DFT results

[TPSS] CaBi2O6 (No. 162), (11-20) surface plane, 11.1 Å film: electron affinity = 6.05 eV
[N12-SX] AgZnGaSe3 (No. 8), (010) surface plane, 10.0 Å film (remark: doubtful: this k-mesh is coarse for a metal): electron affinity = 3.69 eV
[hybrid DFT (HSE06)] zinc telluride (No. 59), (010) surface plane, 19.8 Å film: electron affinity = 3.32 eV [experimental value: ZnTe (F-43m): electron affinity 3.5 eV (approximate value)]
[r2SCAN+D3(BJ)-ATM] Ga4NP2Sb (No. 156), (11-20) surface plane, 5.7 Å film: electron affinity = 4.27 eV
[DFT-PBEsol] lanthanum tribromide, slab model of the (0001) surface, about 11 Å thick, with I for the outermost Br: electron affinity = 3.59 eV
[HSE12] chromium thiochloride (No. 59), 2D sheet, 2 layers: electron affinity = 5.23 eV
[SOGGA] ordered In0.4Al0.6P0.6As0.4 (No. 8), (010) surface plane, 8.1 Å film: electron affinity = 4.13 eV
[DFT (r2SCAN)] FeBi2F8 (No. 12), (001) surface plane, 8.8 Å film: electron affinity = 1.90 eV
[HISS+SOC] ordered Ca2NBr0.5I0.5 (No. 166), (11-20) surface plane, 7.4 Å film: electron affinity = 1.68 eV
[DFT (LDA)] CsVSe2 (No. 15), (001) surface plane, 10.6 Å film: electron affinity = 3.54 eV
[DFT (r2SCAN)] KTlI2 (No. 166), (11-20) surface plane, 12.3 Å film: electron affinity = 2.14 eV
[AM05] Tl2HgGeTe4 (No. 121), (100) surface plane, 8.3 Å film: electron affinity = 3.88 eV
[DFT-PBEsol] ordered Mg0.2Hg0.8Se (No. 119), (100) surface plane, 6.5 Å film: electron affinity = 4.57 eV
[DFT (r2SCAN)] RbAgH2Br4 (No. 23), (010) surface plane, 8.1 Å film: electron affinity = 2.48 eV
[DFT (r2SCAN)] MgCd2S2Te (No. 156), (11-20) surface plane, 10.6 Å film: electron affinity = 3.81 eV
[HISS] Cs2SbOF5 (No. 107), (100) surface plane, 6.3 Å film: electron affinity = 1.62 eV
[hybrid DFT (HSE06)] BeZnTe2 (No. 156), (11-20) surface plane, 6.2 Å film: electron affinity = 3.50 eV
[rVV10] CdSn7O8 (No. 25), 2D sheet, 1 layer (remark: doubtful): electron affinity = 3.80 eV
[r2SCAN+rVV10] corundum-type In2O3 (R-3c), (11-20) surface, 5.5 Å film: electron affinity = 5.47 eV [experimental value: In2O3 (Ia-3): electron affinity 4.3 eV]
[DFT-PBEsol] Ca3Zn2As4 (No. 12), (010) surface plane, 4.1 Å film: electron affinity = 3.03 eV
[SOGGA] SrCuBi (No. 160), (11-20) surface plane, 9.1 Å film: electron affinity = 3.25 eV
[mBEEF] ordered Cs0.5Rb0.5BiS2 (No. 5), (100) surface plane, 7.8 Å film: electron affinity = 2.46 eV
[hybrid DFT (HSE06)] KAg2VO4 (No. 121), (100) surface plane, 14.5 Å film: electron affinity = 3.49 eV
[DFT (LDA)] CsRbTlBi (No. 44), (010) surface plane, 15.7 Å film: electron affinity = 2.42 eV
[hybrid DFT (HSE06)] ordered Hg0.5Zn0.5Te (No. 31), (100) surface plane, 6.6 Å film: electron affinity = 3.63 eV
[DFT (r2SCAN)] HgInPSe (No. 160), (11-20) surface plane, 8.4 Å film: electron affinity = 4.29 eV
[hybrid DFT (HSE06)] RbCuO2 (No. 63), (100) surface plane, 9.7 Å film: electron affinity = 2.04 eV
[MS2] iron trialuminide (No. 136), (001) surface plane, 15.7 Å film: electron affinity = 3.64 eV
[HSE06+D3(BJ)] boron monoselenide (No. 166), 2D sheet, 4 layers: electron affinity = 2.63 eV
[LAK] MgBe2P2 (P-3m1), (11-20) surface, 5.4 Å film: electron affinity = 4.31 eV
[DFT (r2SCAN)] Ga2AlAsSe3 (No. 8), (010) surface plane, 5.8 Å film (remark: doubtful: the cell's symmetry or starting geometry may have kept it from a lower structure): electron affinity = 4.36 eV
[DFT-PBEsol] BiGaO3 (No. 14), (001) surface plane, 11.3 Å film: electron affinity = 2.84 eV